Computed values

Formula & Space group & System & Functional & Remark & Result \\
\hline
As1 Co1 Hf1 Zr1 & P21/m & - & PET-OMat-S (machine-learned potential) & - & lowest zone-center optical phonon frequency (negative if imaginary) 86.65 cm⁻¹ \\
Co2 Mn4 Pt3 & C2/m & - & PBEsol & - & mean Pt–neighbor distance (12 nearest neighbors) 2.665 Å \\
Nb3Ir4Zn & P4/mmm & (110) surface, 8.1 Å film & r²SCAN & - & average nearest-neighbor distance ⟨dNN⟩ 2.649 Å; film thickness t from the outermost nuclear positions 6.941 Å; shortest nearest-neighbor distance 2.570 Å \\
Ga5 Ge1 Hf6 Ta4 & Amm2 & far configuration & r²SCAN & - & a-axis length 10.85 Å; b-axis lattice constant 13.63 Å; unit-cell edge length c 7.881 Å; minimum distance between the two germanium atoms 5.424 Å \\
As1 Cd1 Sb1 Si1 & I212121 & - & r²SCAN & - & vt (polycrystal) 2.368 km s⁻¹; Debye temperature derived from elastic moduli 261.8 K \\
Ag4 Ga1 Sn1 & C2/m & Ag(i)[0] center, supercell of 24 atoms & LDA & - & D(E) averaged from about 0.4 eV below to about 0.4 eV above EF 0.279 states/eV per atom \\
Cd1 O7 Zn6 & C2 & H(i)[0] center, 28 atoms per supercell, pure elements as reference & HSE06 & doubtful: it includes the strain energy of another functional's geometry & energy of formation 1.09 eV \\
ordered Mg0.5Zn0.5Se & Cm & V(Se)[0] center (site 5 of 8), supercell of 32 atoms & HSE06 & - & computed largest Eg near the Fermi energy 2.676 eV; computed HOMO-LUMO gap 2.676 eV \\
NiAs-type magnesium selenide & P63/mmc & - & PBEsol & - & cell volume per atom 20.3 Å3/atom \\
YAu2 & I4/mmm & (001) surface, 8.9 Å film & r²SCAN & - & surface energy 1.35 J/m2 \\
Au2 Ba1 Ca1 Mg1 & I-4m2 & V(Ca)[0] center, 25 atoms per supercell, pure elements as reference & HSE06 & doubtful: it includes the strain energy of another functional's geometry & energy of formation 0.95 eV \\
Ni1 Pd4 Pt1 Tl2 & Cmmm & - & MACE-MPA-0 (machine-learned potential) & - & energy of mixing ΔE_mix (reference states: PtPd2Tl and NiPd2Tl, both in space group P4/mmm) 2.54 meV/atom \\
(100) As2 Fe4 Sc1 surface & P42/mnm & film thickness 10.4 Å & HSE06 & doubtful: it includes the strain energy of another functional's geometry & surface energy 1.22 J/m2 \\
(100) ordered Mg0.5Cd0.5O surface & Pmmn & film thickness 9.4 Å & HISS & - & VBM depth below vacuum 5.71 eV \\
Al3 La9 N2 & P-3m1 & Cd(Al) center (site 2 of 2), 1 out of 6 & PBEsol & - & ΔE_sub 0.12 eV \\
La1 Ru1 & P63/mmc & - & rev-vdW-DF2 & doubtful: it includes the strain energy of another functional's geometry & formation enthalpy -0.11 eV per atom \\